Simulation summary

At the HISS level, interstitial O near the Ge(001)/Al2O3 interface (0.1 Å into the amorphous Al2O3 from interface 2, the lower (001) face of Ge against Al2O3, bonded to 1 Al + 2 Ge at charge 0, bonded to 2 Ge at charge -2, Fermi level at the VBM of Ge, against O2 molecules) (remark: one site in one model; includes a wider rearrangement of the stack; its rebonding leaves an atom further out short of a bond; the defect moves or rebonds away from this site; not converged with the cell's size; not checked against measurements) shows an E_f (q = -1) of 0.10 eV and an E_f (q = -2) of 0.79 eV. At the RPBE//rev-vdW-DF2 level, CCCHC(O)CO/Rh(100) (remark: the same calculation in rev-vdW-DF2 missed its lab check) shows a formation energy relative to CH4(g), H2O(g) and H2(g) of 8.49 eV. According to DFT (r2SCAN), near-interfacial O_i defect in an a-Al2O3/a-InGaZnO4 stack (4.4 Å into the amorphous InGaZnO4 from interface 1, bonded to 2 O at charge +2, bonded to 2 Ga + 1 Zn at charge -2, Fermi level at the VBM of amorphous InGaZnO4, against O2 molecules) (remark: one site in one model; its depth differs with its charge; not checked against measurements) has an E_f (q = +1) of 0.61 eV. According to rev-vdW-DF2, atomic H adsorbed on Si-terminated TaSi2(10-12) precovered with 13.8 H per nm² (1.53 nm² cell) (remark: this method missed its lab check on clean surfaces; the surface itself rearranges) has a formation energy with H2(g) as the reference state of -0.07 eV and a ΔΔE_ads vs. clean surface (positive = weaker binding) of 0.29 eV. At the r2SCAN+rVV10//rev-vdW-DF2 level, SiH3SiH2SiH2 on Co/Si-terminated CoSi(100) in the presence of preadsorbed CH2CHCH2 (3.4 × 10¹⁴ cm⁻²) (1.17 nm² cell) (remark: the same calculation in rev-vdW-DF2 missed its lab check on clean surfaces; the layer rearranges into a higher form than its reference, and a lower one may exist; the slab's lower magnetic state isn't used) shows a ΔE_form (ref. SiH4(g) and H2(g)) of -1.64 eV. According to RPBE//rev-vdW-DF2, Si* on Mo(110) with 11.4 pre-adsorbed Si* per nm² (1.75 nm² cell) (remark: the same calculation in rev-vdW-DF2 missed its lab check on clean surfaces) has a ΔE_form (ref. SiH4(g) and H2(g)) of -0.63 eV. According to r2SCAN+rVV10//rev-vdW-DF2, CH3O adsorbed on CO-precovered Ru(10-15) with 8.9 CO per nm² (1.35 nm² cell) (remark: the same calculation in rev-vdW-DF2 missed its lab check on clean surfaces; the layer rearranges into a higher form than its reference, and a lower one may exist; the search may have missed a lower arrangement of the layer) has a formation energy relative to CH4(g), H2O(g) and H2(g) of 0.14 eV and a ΔΔE_ads vs. clean surface (positive = weaker binding) of 0.19 eV. According to optB88-vdW//rev-vdW-DF2, Ru(cyclo[CH2CHCHCHCHCH])(C6H6) adsorbed on Al/Ru-terminated RuAl(110) (remark: the same calculation in rev-vdW-DF2 missed its lab check; an adsorbate's ring lies on the surface, and has nearly left its metal) has an E_form (ref. Ru(s), CH4(g), H2(g)) of 11.53 eV. At the RPBE//rev-vdW-DF2 level, CCH2CCHCHCC/Ir(100) (remark: the same calculation in rev-vdW-DF2 missed its lab check) shows a ΔE_form (ref. CH4(g) and H2(g)) of 8.47 eV. At the optB88-vdW//rev-vdW-DF2 level, Ni(CH2CHCH2)(CH2CHCH)(ads) on Ni2Al3(10-11) with Al termination (remark: the same calculation in rev-vdW-DF2 missed its lab check) shows an E_form (ref. Ni(s), CH4(g), H2(g)) of 3.56 eV. At the DFT (r2SCAN) level, a neutral Rh vacancy in RhAl [Pm-3m] (remark: not checked against measurements) shows a formation energy referenced to bulk Rh of 1.98 eV. According to HISS, Si on Hf's site near the interface of HfO2 on Si(001) (2.9 Å into the amorphous HfO2 from interface 2, the lower (001) face of Si against HfO2, at a site bonded to 6 O, Fermi level at the VBM of Si, against Si and hcp Hf) (remark: one site in one model; includes a wider rearrangement of the stack; not converged with the cell's size; a hybrid's energy for a metal is a doubtful reference; not checked against measurements) has an E_f (q = 0) of 1.90 eV.